PBE+D3(BJ) predicts that hexagonal MoVS4 [#187] has a DOS within ~0.4 eV of E_F of 0.284 states/eV per atom, a spin polarization near the Fermi level of -20.36 % and a max. atomic spin moment m_s of 0.693 μ_B. PBEsol predicts that CoNiCu [P3m1] has a DOS within ~0.4 eV of E_F of 1.066 states/eV per atom, a spin polarization near the Fermi level of -62.58 % and a max. atomic spin moment m_s of 1.585 μ_B. r²SCAN predicts that trigonal ordered Si0.5Ge0.25Sn0.25 [#156] has a DOS within ~0.4 eV of E_F of 0.077 states/eV per atom. PBEsol predicts that orthorhombic AgCuAs2Te2 [#31] has a DOS within ~0.4 eV of E_F of 0.248 states/eV per atom.